Calculated properties

formula  case  theory  remark  frequency at which the cumulative κ_L reaches 50% of its total [THz]  phonon mean-free-path threshold below which 50% of heat conduction occurs [nm]
zincblende silicon carbide  sulfur-for-carbon substitution (S_C), defect charge +2, conc. 1E20 cm-3, temp. 300 K, relaxation-time approx., w/o free-carrier scattering  HSE06 (partly with r²SCAN force constants) + T-matrix and Boltzmann transport  the same calculation in r2SCAN missed its lab check on dopants that give free carriers; the defect's scattering is probably a little low; may not be converged in the phonon mesh  3.8  1100